{"compound": "fifth transition state in the aqueous cleavage of the Si-N bond of Si(NH2)2(OH)-N(SiH3)2 (a cluster model of silicon nitride) by water (helped by H3PO4)", "system": "3 further explicit waters, etchant at 1 mol/L, associative path; at this point: Si-O breaks", "method": "B3LYP-D4/C-PCM", "Si-N distance (bond to the leaving group) [Å]": 1.766, "magnitude of the imaginary frequency [cm-1]": 72}
{"compound": "transition state 3 for aqueous-phase rupture of the Si–N bond by H₂O with H3PO4 assistance in a Si(NH2)(OH)2-NHSiH3 cluster representing silicon nitride", "system": "3 further explicit waters, etchant at 1 mol/L, associative path; at this point: H transfer", "method": "B3LYP-D4/C-PCM", "Si-N distance (bond to the leaving group) [Å]": 1.804, "magnitude of the imaginary frequency [cm-1]": 886}
{"compound": "the third transition state in the aqueous cleavage of the Si-N bond of SiF3-NHSiH3 (a cluster model of silicon nitride) by HF", "system": "3 further explicit waters, etchant at 1 mol/L, associative path; at this point: Si-O forms", "method": "B3LYP-D4/C-PCM", "Si-N distance (bond to the leaving group) [Å]": 1.922, "magnitude of the imaginary frequency [cm-1]": 90, "Si-O distance (forming bond) [Å]": 3.098, "angle between the forming bond and the bond to the leaving group [degrees]": 90}
{"compound": "the first transition state in the aqueous cleavage of the Si-N bond of Si(OH)3-N(SiH3)2 (a cluster model of silicon nitride) by HF2⁻", "system": "3 further explicit waters, etchant at 1 mol/L, associative path; at this point: Si-F forms", "method": "B3LYP-D4/C-PCM", "Si-N distance (bond to the leaving group) [Å]": 1.738, "magnitude of the imaginary frequency [cm-1]": 133, "Si-F distance (forming bond) [Å]": 2.149, "angle between the forming bond and the bond to the leaving group [degrees]": 83}
{"compound": "TS2 of aqueous Si-N scission by OH⁻ (silicon nitride modeled as the cluster Si(NHSiH3)2F-NHSiH3)", "system": "3 further explicit waters, etchant at 1 mol/L, associative path; at this point: H transfer", "method": "B3LYP-D4/C-PCM", "Si-N distance (bond to the leaving group) [Å]": 1.919, "magnitude of the imaginary frequency [cm-1]": 963}
{"compound": "transition state 1 of the Si(NH2)3-NHSiH3 + OH⁻ reaction in water (Si-N cleavage, silicon nitride cluster model)", "system": "3 further explicit waters, etchant at 1 mol/L, associative path; at this point: Si-O forms", "method": "B3LYP-D4/C-PCM", "Si-N distance (bond to the leaving group) [Å]": 1.738, "magnitude of the imaginary frequency [cm-1]": 152, "Si-O distance (forming bond) [Å]": 2.472, "angle between the forming bond and the bond to the leaving group [degrees]": 80}
{"compound": "the intermediate in the aqueous cleavage of the Si-N bond of Si(NHSiH3)2(OH)-NHSiH3 (a cluster model of silicon nitride) by HCl", "system": "3 further explicit waters, etchant at 1 mol/L, its parts already together, associative path; at this point: adduct", "method": "B3LYP-D4/C-PCM", "Si-N distance (bond to the leaving group) [Å]": 1.926, "Si-Cl distance (new bond) [Å]": 2.481, "angle between the new bond and the bond to the leaving group [degrees]": 174}
{"compound": "the product complex of the gas-phase reaction Si(CH3)2(N(CH3)2)2 + Si(OCH3)(OSiH3)3 → Si(CH3)2(OCH3)(N(CH3)2) + Si(OSiH3)3(N(CH3)2)", "system": "singlet; second reactant: a molecular model of a methoxy group; surface modeled: silica", "method": "ωB97X-D3(BJ)", "Si-N distance (bond that the reaction breaks) [Å]": 4.22, "Si-N Mayer bond order (bond that the reaction breaks)": 0.00, "Si-O distance (bond that the reaction breaks) [Å]": 3.39, "Si-O Mayer bond order (bond that the reaction breaks)": 0.00, "Si-O distance (bond that the reaction forms) [Å]": 1.66, "Si-O Mayer bond order (bond that the reaction forms)": 1.03}
{"compound": "second intermediate formed during Si–N scission of the Si3N4 model cluster Si(NHSiH3)2(NH2)-NH2 by OH⁻ in water", "system": "3 further explicit waters, etchant at 1 mol/L, associative path; at this point: adduct", "method": "B3LYP-D4/C-PCM", "Si-N distance (bond to the leaving group) [Å]": 2.207, "Si-O distance (new bond) [Å]": 1.662, "angle between the new bond and the bond to the leaving group [degrees]": 85}
{"compound": "second transition state in the aqueous cleavage of the Si-N bond of SiF3-NHSiH3 (a cluster model of silicon nitride) by two HF", "system": "3 further explicit waters, etchant at 1 mol/L, its parts already together, associative path; at this point: H transfer", "method": "B3LYP-D4/C-PCM", "Si-N distance (bond to the leaving group) [Å]": 1.778, "magnitude of the imaginary frequency [cm-1]": 301}
{"compound": "third transition state in the aqueous cleavage of the Si-N bond of Si(SiH3)(NH2)2-NHSiH3 (a cluster model of silicon-rich nitride) by HF with H3O⁺", "system": "3 further explicit waters, etchant at 1 mol/L, its parts already together, associative path; at this point: H transfer", "method": "B3LYP-D4/C-PCM", "Si-N distance (bond to the leaving group) [Å]": 1.826, "magnitude of the imaginary frequency [cm-1]": 532}
{"compound": "the intermediate in the aqueous cleavage of the Si-N bond of Si(OH)3-NH2 (a cluster model of silicon nitride) by HF2⁻", "system": "3 further explicit waters, etchant at 1 mol/L, associative path; at this point: adduct", "method": "B3LYP-D4/C-PCM", "Si-N distance (bond to the leaving group) [Å]": 1.962, "Si-F distance (new bond) [Å]": 1.711, "angle between the new bond and the bond to the leaving group [degrees]": 176}